Relaxed structures from a DFT study of the etch step SF4(g) → F (on 1 Zr) + SF3 (on 1 O and 2 Zr) (SF4 breaking its S-F bond) on bare monoclinic ZrO2(-111)

They can include metastable forms, forms that only their symmetry keeps from distorting, and reference structures, such as a clean host or a free molecule. Many lattices were held, and may come from another functional. Learned potentials proposed many of the starting structures, and made any amorphous part.

A slab (4 F, 72 O, 1 S and 36 Zr atoms), relaxed in r2SCAN+rVV10 with the first 36 atoms held:
113
Lattice="11.9703 0 0 -4.9808 11.1149 0 0 0 25" pbc="T T F"
O 8.003 3.232 6
O 2.352 6.937 6
O -3.298 10.642 6
O 10.682 0.442 6.446
O 5.031 4.147 6.446
O -0.619 7.852 6.446
O 4.436 0.532 6.537
O -1.214 4.237 6.537
O 5.106 7.942 6.537
O 8.232 0.659 6.927
Zr 9.528 2.347 6.899
O 2.582 4.364 6.927
Zr 3.877 6.052 6.899
O -3.069 8.069 6.927
Zr -1.773 9.757 6.899
O 1.8 2.027 7.142
O 8.12 5.732 7.142
O 2.47 9.437 7.142
Zr 3.832 2.599 7.155
Zr -1.819 6.304 7.155
Zr 4.501 10.009 7.155
Zr 6.307 0.128 7.431
Zr 0.589 0.353 7.428
Zr 0.657 3.833 7.431
Zr 6.909 4.058 7.428
Zr 6.976 7.538 7.431
Zr 1.258 7.763 7.428
O 5.876 2.143 7.948
O 0.226 5.848 7.948
O 6.546 9.553 7.948
O -0.562 2.257 8.149
O 5.758 5.962 8.149
O 0.108 9.667 8.149
O 8.593 3.098 8.498
O 2.943 6.803 8.498
O -2.708 10.508 8.498
O -1.882 6.663 9.119
O 4.447 10.354 9.139
O 3.768 2.973 9.152
O 6.7 0.196 9.516
O 1.053 3.903 9.518
O 7.344 7.628 9.506
O 0.263 0.325 9.738
O 6.56 4.011 9.738
O 0.917 7.709 9.739
Zr 6.207 9.479 10.046
Zr 5.531 2.072 10.05
Zr -0.093 5.766 10.053
O 4.256 0.467 10.174
O -1.393 4.172 10.207
Zr -0.271 2.3 10.293
Zr 6.042 6.004 10.305
O 4.915 7.884 10.256
Zr 0.401 9.688 10.293
Zr 8.615 3.609 10.499
Zr 2.956 7.26 10.544
Zr -2.672 11.04 10.507
O 9.732 1.721 10.579
O 4.101 5.421 10.608
O -1.559 9.145 10.599
Zr 8.454 0.127 10.745
Zr -2.855 7.551 10.716
Zr 2.812 3.844 10.823
O 1.794 1.927 11.141
O 8.085 5.602 11.069
O 2.484 9.251 11.108
O 7.304 1.983 11.282
O 1.648 5.67 11.283
O -4.006 9.402 11.276
O -1.16 6.647 11.601
O 4.562 2.895 11.684
O 5.266 10.394 11.664
O -0.287 2.729 12.328
O 6.046 6.5 12.34
O 0.448 10.239 12.293
O 8.917 3.638 12.634
O -2.378 11.023 12.615
O 8.124 0.063 12.836
O 3.3 7.228 12.841
O -3.206 7.481 12.837
O 2.595 3.861 13.014
Zr 7.74 5.531 13.337
Zr -3.582 9.509 13.344
Zr 1.422 1.871 13.408
Zr 7.707 2.058 13.353
O 0.777 7.63 13.373
Zr 2.115 9.233 13.367
O 6.569 3.831 13.643
O -0.035 5.242 13.61
Zr 1.88 5.816 13.551
Zr -1.21 7.015 13.579
Zr 5.189 10.796 13.635
O 0.267 0.2 13.726
Zr 4.588 3.092 13.72
O 5.802 1.438 13.85
Zr -1.227 3.569 13.897
Zr 5.209 7.449 13.942
O 6.459 9.011 13.863
Zr -0.526 10.873 13.909
O 9.561 1.675 14.276
O -1.754 9.073 14.266
O 4.018 9.268 14.322
O 3.313 1.607 14.352
O -2.384 5.456 14.36
O 4.264 5.189 14.663
O 0.354 2.771 14.804
O 6.709 6.391 14.801
O 1.013 9.995 14.803
F 1.898 6.173 15.453
F 4.992 3.388 15.956
S 4.847 5.24 16.062
F 4.503 7.02 16.076
F 3.62 5.018 17.002

A slab (4 F, 72 O, 1 S and 36 Zr atoms), relaxed in r2SCAN+rVV10 with the first 36 atoms held:
113
Lattice="11.9703 0 0 -4.9808 11.1149 0 0 0 25" pbc="T T F"
O 8.003 3.232 6
O 2.352 6.937 6
O -3.298 10.642 6
O 10.682 0.442 6.446
O 5.031 4.147 6.446
O -0.619 7.852 6.446
O 4.436 0.532 6.537
O -1.214 4.237 6.537
O 5.106 7.942 6.537
O 8.232 0.659 6.927
Zr 9.528 2.347 6.899
O 2.582 4.364 6.927
Zr 3.877 6.052 6.899
O -3.069 8.069 6.927
Zr -1.773 9.757 6.899
O 1.8 2.027 7.142
O 8.12 5.732 7.142
O 2.47 9.437 7.142
Zr 3.832 2.599 7.155
Zr -1.819 6.304 7.155
Zr 4.501 10.009 7.155
Zr 6.307 0.128 7.431
Zr 0.589 0.353 7.428
Zr 0.657 3.833 7.431
Zr 6.909 4.058 7.428
Zr 6.976 7.538 7.431
Zr 1.258 7.763 7.428
O 5.876 2.143 7.948
O 0.226 5.848 7.948
O 6.546 9.553 7.948
O -0.562 2.257 8.149
O 5.758 5.962 8.149
O 0.108 9.667 8.149
O 8.593 3.098 8.498
O 2.943 6.803 8.498
O -2.708 10.508 8.498
O -1.876 6.643 9.14
O 4.443 10.359 9.139
O 3.766 2.943 9.151
O 6.686 0.215 9.516
O 1.045 3.916 9.517
O 7.359 7.618 9.51
O 0.244 0.303 9.739
O 6.565 4.007 9.735
O 0.912 7.704 9.741
Zr 6.211 9.477 10.049
Zr 5.527 2.078 10.075
Zr -0.101 5.765 10.052
O 4.254 0.471 10.246
O -1.399 4.176 10.226
O 4.927 7.88 10.233
Zr -0.274 2.292 10.289
Zr 6.036 5.99 10.287
Zr 0.396 9.697 10.289
Zr 8.612 3.596 10.513
Zr 2.963 7.307 10.517
Zr -2.687 11.009 10.519
O 9.735 1.723 10.593
O 4.077 5.433 10.575
O -1.572 9.126 10.571
Zr -2.847 7.534 10.749
Zr 8.446 0.123 10.757
Zr 2.821 3.82 10.796
O 1.772 1.89 11.095
O 8.097 5.592 11.077
O 2.451 9.303 11.064
O 7.301 1.976 11.304
O 1.65 5.666 11.314
O -4.01 9.375 11.292
O 4.59 3 11.695
O -1.074 6.664 11.669
O 5.235 10.367 11.665
O -0.284 2.764 12.321
O 6.034 6.405 12.332
O 0.38 10.101 12.321
O -2.425 11.014 12.643
O 8.843 3.638 12.672
O 3.233 7.351 12.651
O 8.103 0.028 12.863
O 2.468 3.736 12.917
O -3.197 7.445 12.852
Zr 1.399 1.813 13.382
Zr 7.677 2.038 13.395
Zr 7.761 5.546 13.361
Zr 2.026 5.772 13.395
Zr 2.092 9.236 13.386
Zr -3.629 9.455 13.378
O 0.212 0.138 13.711
O 5.706 1.499 13.717
Zr -1.14 6.995 13.654
O 0.896 7.558 13.74
Zr 5.168 10.684 13.653
Zr 4.451 3.243 13.78
O 6.404 8.914 13.825
Zr -1.201 3.539 13.917
O 6.598 3.843 13.947
O 0.092 5.22 13.861
Zr 5.103 7.232 13.912
Zr -0.538 10.931 13.9
O 9.547 1.64 14.266
O 3.26 1.663 14.347
O 3.885 5.418 14.293
O -2.345 5.456 14.347
O -1.762 9.048 14.281
O 3.973 9.138 14.375
O 0.315 2.66 14.815
O 6.672 6.39 14.817
O 1.014 10.103 14.809
F 4.812 3.225 15.947
F 7.049 2.502 16.146
S 6.543 4.005 16.293
F 8.069 4.448 16.58
F 6.233 3.838 17.829

A slab (4 F, 72 O, 1 S and 36 Zr atoms), relaxed in r2SCAN+rVV10 with the first 36 atoms held:
113
Lattice="11.9703 0 0 -4.9808 11.1149 0 0 0 25" pbc="T T F"
O 8.003 3.232 6
O 2.352 6.937 6
O -3.298 10.642 6
O 10.682 0.442 6.446
O 5.031 4.147 6.446
O -0.619 7.852 6.446
O 4.436 0.532 6.537
O -1.214 4.237 6.537
O 5.106 7.942 6.537
O 8.232 0.659 6.927
Zr 9.528 2.347 6.899
O 2.582 4.364 6.927
Zr 3.877 6.052 6.899
O -3.069 8.069 6.927
Zr -1.773 9.757 6.899
O 1.8 2.027 7.142
O 8.12 5.732 7.142
O 2.47 9.437 7.142
Zr 3.832 2.599 7.155
Zr -1.819 6.304 7.155
Zr 4.501 10.009 7.155
Zr 6.307 0.128 7.431
Zr 0.589 0.353 7.428
Zr 0.657 3.833 7.431
Zr 6.909 4.058 7.428
Zr 6.976 7.538 7.431
Zr 1.258 7.763 7.428
O 5.876 2.143 7.948
O 0.226 5.848 7.948
O 6.546 9.553 7.948
O -0.562 2.257 8.149
O 5.758 5.962 8.149
O 0.108 9.667 8.149
O 8.593 3.098 8.498
O 2.943 6.803 8.498
O -2.708 10.508 8.498
O 3.762 2.963 9.145
O -1.866 6.664 9.141
O 4.456 10.38 9.135
O 6.687 0.211 9.512
O 1.047 3.921 9.513
O 7.37 7.636 9.515
O 0.244 0.305 9.737
O 6.564 4.013 9.741
O 0.912 7.698 9.747
Zr 5.515 2.088 10.081
Zr -0.097 5.759 10.051
Zr 6.214 9.483 10.052
O 4.249 0.462 10.211
O -1.408 4.18 10.194
O 4.916 7.887 10.168
Zr -0.28 2.302 10.273
Zr 6.044 6.003 10.289
Zr 0.399 9.696 10.272
Zr 8.61 3.607 10.518
Zr 2.976 7.305 10.51
Zr -2.679 11.023 10.524
O 9.742 1.724 10.61
O 4.098 5.436 10.624
O -1.564 9.139 10.609
Zr 8.447 0.129 10.744
Zr 2.842 3.803 10.815
Zr -2.842 7.541 10.756
O 2.458 9.303 11.044
O 1.751 1.901 11.084
O 8.104 5.602 11.07
O 7.298 1.975 11.29
O 1.656 5.645 11.326
O -3.996 9.406 11.309
O 4.54 2.925 11.681
O -1.081 6.64 11.675
O 5.212 10.33 11.673
O -0.267 2.841 12.304
O 6.089 6.59 12.289
O 0.42 10.135 12.305
O 3.236 7.379 12.637
O 2.6 0.003 12.695
O 8.89 3.635 12.663
O 8.085 0.047 12.847
O -3.177 7.48 12.86
O 2.508 3.713 12.983
Zr 1.342 1.857 13.341
Zr 2.139 9.218 13.332
Zr 7.628 2.058 13.362
Zr 7.757 5.573 13.35
Zr 2.025 5.781 13.386
Zr -3.617 9.495 13.381
O 6.516 3.898 13.508
O 0.181 0.184 13.557
Zr -1.136 6.999 13.655
O 0.894 7.565 13.675
Zr 5.158 10.73 13.652
O 5.669 1.523 13.832
Zr 4.559 3.403 13.859
Zr -1.238 3.568 13.908
O 0.1 5.23 13.906
Zr 5.143 7.283 13.908
Zr -0.47 10.872 13.909
O 6.459 8.987 13.961
O 3.908 5.487 14.245
O 9.508 1.656 14.257
O -1.734 9.073 14.272
O 3.989 9.162 14.346
O -2.352 5.461 14.353
O 3.138 1.629 14.694
O 0.256 2.625 14.796
O 6.66 6.36 14.782
O 1.048 10.04 14.799
F 4.877 3.346 15.804
F 1.956 0.597 16.416
S 3.179 1.615 16.465
F 2.401 2.964 16.477
F 3.02 1.608 18.128

A slab (4 F, 72 O, 1 S and 36 Zr atoms), relaxed in r2SCAN+rVV10 with the first 36 atoms held:
113
Lattice="11.9703 0 0 -4.9808 11.1149 0 0 0 25" pbc="T T F"
O 8.003 3.232 6
O 2.352 6.937 6
O -3.298 10.642 6
O 10.682 0.442 6.446
O 5.031 4.147 6.446
O -0.619 7.852 6.446
O 4.436 0.532 6.537
O -1.214 4.237 6.537
O 5.106 7.942 6.537
O 8.232 0.659 6.927
Zr 9.528 2.347 6.899
O 2.582 4.364 6.927
Zr 3.877 6.052 6.899
O -3.069 8.069 6.927
Zr -1.773 9.757 6.899
O 1.8 2.027 7.142
O 8.12 5.732 7.142
O 2.47 9.437 7.142
Zr 3.832 2.599 7.155
Zr -1.819 6.304 7.155
Zr 4.501 10.009 7.155
Zr 6.307 0.128 7.431
Zr 0.589 0.353 7.428
Zr 0.657 3.833 7.431
Zr 6.909 4.058 7.428
Zr 6.976 7.538 7.431
Zr 1.258 7.763 7.428
O 5.876 2.143 7.948
O 0.226 5.848 7.948
O 6.546 9.553 7.948
O -0.562 2.257 8.149
O 5.758 5.962 8.149
O 0.108 9.667 8.149
O 8.593 3.098 8.498
O 2.943 6.803 8.498
O -2.708 10.508 8.498
O 3.779 2.982 9.145
O -1.868 6.674 9.137
O 4.452 10.388 9.136
O 6.693 0.226 9.514
O 1.057 3.918 9.517
O 7.365 7.624 9.506
O 0.249 0.31 9.745
O 6.567 4.015 9.737
O 0.909 7.718 9.745
Zr -0.096 5.768 10.046
Zr 6.211 9.479 10.046
Zr 5.516 2.093 10.089
O 4.234 0.467 10.151
O -1.4 4.178 10.168
O 4.912 7.895 10.166
Zr -0.265 2.305 10.289
Zr 6.039 6.001 10.287
Zr 0.39 9.725 10.286
Zr 8.622 3.619 10.505
Zr 2.965 7.327 10.509
Zr -2.68 11.017 10.516
O 9.752 1.732 10.63
O 4.096 5.448 10.63
O -1.546 9.129 10.648
Zr 8.45 0.137 10.742
Zr 2.851 3.818 10.804
Zr -2.851 7.528 10.752
O 1.794 1.894 11.091
O 8.095 5.601 11.071
O 2.429 9.33 11.059
O 7.31 1.985 11.303
O 1.655 5.681 11.294
O -4.015 9.371 11.289
O 4.566 2.913 11.706
O -1.118 6.594 11.668
O 5.221 10.332 11.672
O -0.209 2.872 12.298
O 6.082 6.581 12.291
O 0.453 10.396 12.307
O 3.25 7.411 12.632
O -2.414 11.011 12.639
O 8.944 3.661 12.653
O 8.128 0.083 12.864
O 2.483 3.8 12.931
O -3.187 7.467 12.868
Zr 1.488 1.846 13.344
Zr 7.771 2.097 13.348
Zr 2.12 9.276 13.337
Zr 7.738 5.551 13.362
Zr 2.002 5.829 13.351
Zr -3.645 9.477 13.36
O 6.518 3.841 13.508
O 0.843 7.614 13.477
O 0.22 0.195 13.598
Zr -1.161 7.001 13.643
Zr 5.19 10.732 13.649
Zr 4.474 3.478 13.89
Zr -1.133 3.571 13.918
Zr 5.121 7.298 13.896
O 6.433 8.984 13.947
Zr -0.572 10.861 13.942
O 0.117 5.292 13.97
O 3.433 1.681 14.179
O 3.869 5.517 14.243
O 9.6 1.699 14.25
O -1.752 9.094 14.274
O 3.976 9.189 14.35
O -2.353 5.454 14.351
O 6.066 1.507 14.528
O 0.394 2.663 14.786
O 6.625 6.341 14.78
O 0.961 9.932 14.779
F 4.655 3.466 15.855
F 7.342 0.566 16.304
S 6.277 1.733 16.274
F 4.955 0.866 16.45
F 6.328 1.754 17.947
